ωB97M-V//ωB97X-D3(BJ) gives gaseous ZrF2(NH2) (name: amidodifluorozirconium) (remark: not checked against measurements) a VIE of 7.21 eV, an adiabatic ionisation potential (AIP) of 7.04 eV, a vertical electron affinity of 0.54 eV, an AEA of 0.61 eV and an anion vertical detachment energy of 0.61 eV.
RPBE predicts that Rh self-diffusion along the coincidence interface of Rh(111) with Ti(0001) (matched at 16:13 surface cells, rotated by 13.9°, Ti strained by 1.6% and 1.6%) (remark: the same calculation in r2SCAN missed its lab check; an idealized interface; metastable, as the host can rebuild around the defect; a lower path may exist) has an Em of the Rh vacancy along [-101] of 1.58 eV and an Em of the Rh vacancy along [1-21] of 1.58 eV.
r²SCAN-D4//ωB97X-D3(BJ) gives dissociative electron capture by gaseous IrFCl to give IrCl⁻ and atomic fluorine (remark: not checked against measurements; a ground state's spin is unsure) a thermochemical threshold at 0 K of 2.93 eV.
r²SCAN+rVV10 gives the reaction Si-H* + WF6 → Si-WF5* + HF (ligand exchange on a hydrogen-ended surface) on H/Si0.5Ge0.5(100)-(2×1) with 1 H on every dimer atom (1.22 nm² cell) (remark: one random arrangement of the alloy) a d(H–F) at the TS (bond formed) of 1.18 angstrom, a d(W–Si) at the TS (bond formed) of 2.91 angstrom, a TS bond length of the Si–H bond that is cleaved of 1.77 angstrom, a TS bond length of the W–F bond that is cleaved of 2.12 angstrom and a lower bound on the magnitude of the imaginary frequency at the transition state of 820 1/cm.
B3LYP-D4/C-PCM with no outer waters gives the water-solvated [MgF(OH)(H2O)4] complex (distorted octahedral, singlet) a d(O–H) of the most positively charged hydrogen of 0.970 angstrom, a ZPVE of 289.0 kJ/mol and a magnesium coordination number (CN) of 6.
DFT (LDA) predicts that w-Al0.67Sc0.33N:(Be,O) with Be substituting 2.08% of cations and O substituting 2.08% of anions (stress-free, one quasi-random Al31Sc16BeN47O cell, uniform polarization reversal through the layered hexagonal structure) (remark: the same calculation in r2SCAN+rVV10 missed its lab check; real films switch at far lower fields) has an ideal coercive field from the steepest point of the switching energy profile, forward of 7.9 MV/cm and an intrinsic coercive field for backward switching, from the steepest slope of the energy path of 8.8 MV/cm.
HSE06 on r²SCAN geometries gives a Ga atom (bonded to 4 O at 1.80 to 1.98 Å) in amorphous multicomponent oxide with In, Ga and Zn cations in a mole ratio of 1:3:6 (defect-free, quenched sample 2) (remark: such values missed their lab check; a learned potential made the glass) a C_Q(⁷¹Ga) of 31.6 MHz.
DFT-r2SCAN predicts that an O atom (bonded to 1 Ga and 2 Zn; 3.83 Å from the defect) at an O vacancy holding one H (charge +1; as H on metal; the missing O was bonded to 4 Zn; nearest metals Zn at 2.0 Å, Zn at 2.0 Å, Zn at 2.0 Å, Zn at 3.0 Å and Zn at 3.4 Å) in amorphous In-Ga-Zn oxide (In:Ga:Zn = 1:1:4) (remark: such values missed their lab check; a learned potential made the glass) has a ¹⁷O NMR quadrupolar coupling parameter C_Q of 5.08 MHz and an asymmetry parameter η of the electric field gradient tensor of 0.63.
HSE06 on r²SCAN+rVV10 geometries gives the 180° domain wall on (100) in polar orthorhombic (Pca21) HfO2 (with the tetragonal pattern reversed and the polar layers in register, strained across the polar axis by 0% along a and +3% along b) (remark: not checked against measurements) a domain wall energy of 356.7 mJ/m² and a collective domain-wall motion barrier (one step, O crossing the cation plane) of 34.0 mJ/m².
transition-state theory on optB88-vdW//r²SCAN+rVV10 predicts that the reaction Hf(NMe2)4 → Hf(NMe2)3* + NMe2* (Hf(NMe2)4 = tetrakis(dimethylamido)hafnium) at a full inhibitor layer of acetic acid (bound by AcOH + OH* → C2H3O2* + H2O; 5.6 per nm²) on Cu2O(100) with 5.6 bridging OH per nm² (a model of copper's native oxide) (1.43 nm² cell, gas at 10 Pa) (remark: not checked against measurements; a surface atom is drawn up, over an unknown barrier; from a constrained structure, not a true saddle; in the adsorbed product the ligand only bridges to the surface; its electronic state is in doubt; the product can fall back, so it assumes a further step that takes 1 s; with estimated vibrations) has a base-10 logarithm of the per-site net rate in s⁻¹ at 150 °C, assuming no competing reactions of -36.0, a base-10 logarithm of the per-site net rate in s⁻¹ at 250 °C, assuming no competing reactions of -32.9 and a base-10 logarithm of the per-site net rate in s⁻¹ at 350 °C, assuming no competing reactions of -30.7.
ωB97M-V//ωB97X-D3(BJ) gives MoCl5 + BH3 → MoHCl4 + BH2Cl (gas-phase ligand exchange) a transmission coefficient κ (Eckart tunneling, highest TS, 100 °C) of 1, a transmission coefficient κ (Eckart tunneling, highest TS, 200 °C) of 1, a transmission coefficient κ (Eckart tunneling, highest TS, 300 °C) of 1 and a transmission coefficient κ (Eckart tunneling, highest TS, 400 °C) of 1.
DFT-HSE06 gives a B self-interstitial in boron nitride [F-43m] (charge +2, spin 1/2, about C3v symmetry, nucleus: N with 4 B at 1.50 to 1.59 Å, 2.49 Å from the atom with the most spin, mean of 3 alike) (remark: this charge is never the stable one) a site-projected net spin of p character (PAW sphere) of 0.012 electrons.